Simulation summary

r2SCAN run on CrB-type ScSi finished: theoretical density = 3.35 g/cm^3, energy above the convex hull of competing phases = -78 meV/atom, energy of cohesion = 5.22 eV per atom, DOS at the Fermi level = 0.49 per eV per atom; vs measured: density 3.363 g/cm³ (X-ray)